DFT results

single gas-phase pair of neutral P and Br atoms, zero of energy at infinitely separated atoms, lowest electronic state obtained; scalar-relativistic r²SCAN (remark: not checked against measurements); interaction energy (1.8 Å apart): -1.096 eV; interaction energy (2 Å apart): -2.791 eV
amorphous HfO2 with 6.7 OH per nm², reaction Hf(NMe2)4 → HfC8H24N4(H)* (in which the surface's O-H bond parts, with what it took from the surface in brackets; Hf(NMe2)4 = tetrakis(dimethylamido)hafnium) at a full inhibitor layer of benzenethiol (bound by PhSH + OH* → C6H5S* + H2O; 4.2 per nm²), 1.19 nm² cell; rev-vdW-DF2//r²SCAN+rVV10 (remark: not checked against measurements; an unconfirmed saddle; one patch of a glass that a learned potential made; other bonds change too); transition-state energy (relative to the separated reactants): 1.86 eV; activation barrier (from the adsorbed state): 2.55 eV; shift of the transition-state energy by the inhibitor (inhibited less uninhibited surface, each at its best site): 3.73 eV
(0001) surface of α-quartz (SiO2) with 9.7 geminal silanol groups per nm², surface O atom (bonded to H and Si, and to Al of the adsorbate; donating an H bond to O; 0.1 Å above the adsorbate-free surface's top heavy atom) beside intact adsorbed AlCl3, 0.70 nm⁻² coverage; r²SCAN ΔSCF on r²SCAN+rVV10 geometries (remark: its lab check passed, but had no case like this); core-level O 1s binding energy (from the vacuum level of the adsorbate-free surface, calibrated to one measured line): 539.53 eV; core-level O 1s binding-energy shift (relative to the substrate's own line): 1.52 eV; initial-state part of the O 1s shift (relative to the substrate's own line): 1.35 eV; final-state (screening) part of the O 1s shift (relative to the substrate's own line): 0.17 eV
gas-phase dissociative ionization e⁻ + SiEt3 → SiEt2⁺ + C2H5 + 2 e⁻; r²SCAN-D4//ωB97X-D3(BJ) (remark: not checked against measurements); thermochemical threshold energy at 0 K: 9.80 eV
amorphous Ta2O5 surface with an OH density of 4.7 nm⁻², MoF6 adsorbed, 1.27 nm² of surface per supercell; ωB97M-V//r²SCAN+rVV10 (remark: not checked against measurements; includes a surface proton's move; one patch of a glass that a learned potential made; the slab has a lower form); molecular adsorption energy (negative if bound): -1.52 eV
HfF4(100) surface, top Hf atom (originally bonded to 6 F) carrying 3 acac (the surface has 3 F fewer), periodic surface cell, 1.52 nm² in area; r²SCAN+rVV10 (remark: a state may be metastable); Bader charge of the Hf atom: 2.90 e; total Bader charge of the ligands: -1.78 e; outward displacement of the Hf atom: 0.37 Å; length of the Hf atom's shortest bond to the surface: 2.10 Å; number of the Hf atom's remaining bonds to the surface: 4
gas-phase dissociative electron attachment e⁻ + Mo(MeCp)2 → Mo(MeCp)⁻ + MeCp; ωB97M-V//ωB97X-D3(BJ) (remark: not checked against measurements); thermochemical threshold energy at 0 K: 4.56 eV
the reaction Ta((CH3)3CNH2)N* → TaN* + (CH3)3CNH2* on N-terminated ε-TaN(10-11); harmonic transition-state theory on RPBE//rev-vdW-DF2; log10 of the forward rate constant in s⁻¹ (200 °C): -4.3; log10 of the forward rate constant in s⁻¹ (300 °C): -1.3; log10 of the forward rate constant in s⁻¹ (400 °C): 0.9; log10 of the backward rate constant in s⁻¹ (300 °C, per site at unit coverages): -1.7
Mo in Im-3m, isotropic in-plane tensile strain, (111) orientation, out-of-plane lattice spacing optimized; GGA-PBEsol (remark: not checked against measurements; in r2SCAN an instability sets in before the peak); ideal biaxial strength (first peak of the true stress): 40.6 GPa; engineering biaxial strain at the peak stress: 20 %
oxygen vacancy near the a-HfO2/a-InGaZnO4 interface, 6.3 Å deep in the a-InGaZnO4 layer measured from interface 1, bonded to 2 Ga and 1 In; r²SCAN (remark: one site in one model; one charge is only metastable; the glass itself may hold the carrier; a nearby site is lower; a lower state of another sort isn't counted; includes a wider rearrangement of the stack; not converged with the cell's size; a lower structure may be missing; the same calculation in HSE06 missed its lab check); transition level above valence band of amorphous InGaZnO4 (+2/0): 1.52 eV
CoSi2 in Fm-3m, free-standing (111) slab, 0.61 nm thick,, 6-atomic-layer slab, Si-terminated on both sides, unrelaxed spacing of 0.77 Å to the subsurface Co layer, ordered Cl adlayer of 8.2 atoms/nm² on the top surface; r²SCAN; relaxed interlayer spacing (layers 1 and 2 from the top): 0.451 Å; relaxed interlayer spacing (layers 2 and 3 from the top): 0.836 Å; relaxed interlayer spacing (layers 3 and 4 from the top): 1.513 Å
adsorbate-free amorphous Al2O3, reaction O-[C4H12NSi]* + HfCl4 → O-HfCl3* + [C4H12NSi]Cl* at a full inhibitor layer of (dimethylamino)trimethylsilane (bound by SiMe3(NMe2) → SiC4H12N* + CH3*; 0.9 per nm²), 1.11 nm² of surface per supercell; r²SCAN+rVV10 (remark: not checked against measurements; one patch of a glass that a learned potential made); reaction energy (from the separated reactants to the adsorbed products): -1.31 eV
bond-breaking step that turns adsorbed C2H2 into adsorbed CHC plus hydrogen adatom on Al/Sc-terminated Al3Sc(111); harmonic transition-state theory on rev-vdW-DF2 (remark: this method missed its lab check on barriers); log10 of the forward rate constant in s⁻¹ (200 °C): -0.4; log10 of the forward rate constant in s⁻¹ (300 °C): 2.0; log10 of the forward rate constant in s⁻¹ (400 °C): 3.7; log10 of the backward rate constant in s⁻¹ (300 °C, per site at unit coverages): 4.2; log10 of the reaction probability per collision from the gas (300 °C): 0.0
a-GaZnO (Ga:Zn = 1:1), H atom (neighbours Zn at 1.76 Å (which has 4 O), Zn at 1.89 Å (4 O); nearest O at 2.27 and 2.30 Å) with the most spin in its sphere at interstitial H (charge 0; as H on metal; nearest metals Zn at 1.8 Å, Zn at 1.9 Å, Ga at 2.5 Å, Ga at 3.2 Å and Zn at 3.5 Å); HSE06 on r²SCAN geometries (remark: a learned potential made the glass; the structure isn't a minimum in HSE06; this form is never the stable one in HSE06); net s spin on the atom (in its PAW sphere): 0.242 electrons
the gas-phase oxidative addition RhCp + HCl → RhHCpCl; r²SCAN-D4//ωB97X-D3(BJ) (remark: the same calculation in ωB97M-V missed its lab check on transition metals' reaction enthalpies); reaction enthalpy at 298 K: -229.4 kJ/mol
RhCl(PF3)2 adsorbed on Rh(111) precovered with 5.1 C2H5 per nm², 1.57 nm² cell; RPBE//rev-vdW-DF2 (remark: the same calculation in rev-vdW-DF2 missed its lab check on clean surfaces); adsorption energy (negative if bound): 1.05 eV